DFT results

formula & space group & case & method & result \\
\hline
L12-ordered Fe$_3$Pt (111) surface & - & 8.5 Å thick & PBEsol & density of electronic states g(E) within roughly 0.2 eV on either side of the Fermi level 1.213 states/eV per atom; DOS spin polarization near E$_F$ -64.78 %; highest spin moment of any atom 2.768 μ_B \\
4Ha-niobium(IV) selenide & - & two-dimensional structure, N = 3 layers & LDA & density of electronic states g(E) within roughly 0.2 eV on either side of the Fermi level 0.868 states/eV per atom \\
hexagonal niobium monophosphide (NbP) & P-6m2 & (11-20) surface, 8.2 Å thick & MS2 & density of electronic states g(E) within roughly 0.2 eV on either side of the Fermi level 0.493 states/eV per atom \\
orthorhombic C$_5$Hf$_2$Ta$_3$ (010) surface & Immm & 9.0 Å thick & PBE & density of electronic states g(E) within roughly 0.2 eV on either side of the Fermi level 0.218 states/eV per atom \\
trigonal C$_2$GePb$_3$ & P3m1 & - & PBE & density of electronic states g(E) within roughly 0.2 eV on either side of the Fermi level 0.243 states/eV per atom \\
tetragonal Cu$_2$Pt (100) surface & I4/mmm & 6.9 Å thick & WC & density of electronic states g(E) within roughly 0.2 eV on either side of the Fermi level 0.504 states/eV per atom \\
ditantalum carbide (Ta$_2$C) & - & (10-10)-oriented film, thickness ≈ 8 Å, V substituted for the outermost Ta & r2SCAN & density of electronic states g(E) within roughly 0.2 eV on either side of the Fermi level 0.496 states/eV per atom; DOS spin polarization near E$_F$ 28.23 % \\
L10 iron platinum (101) surface & - & 10.9 Å thick & PBEsol & density of electronic states g(E) within roughly 0.2 eV on either side of the Fermi level 0.846 states/eV per atom; DOS spin polarization near E$_F$ -50.53 %; highest spin moment of any atom 2.961 μ_B \\
WRu & R-3m & (11-20) surface, 4.1 Å film & r2SCAN+SOC & density of electronic states g(E) within roughly 0.2 eV on either side of the Fermi level 0.877 states/eV per atom \\
MoReS4 & Pm & - & PBE+D3(BJ) & density of electronic states g(E) within roughly 0.2 eV on either side of the Fermi level 0.469 states/eV per atom \\
V3B4 & Immm & (100) surface, 5.9 Å film & LDA & density of electronic states g(E) within roughly 0.2 eV on either side of the Fermi level 0.539 states/eV per atom \\
CoNiSi4 & C2/m & (001) surface, 12.9 Å film & LDA & density of electronic states g(E) within roughly 0.2 eV on either side of the Fermi level 0.367 states/eV per atom \\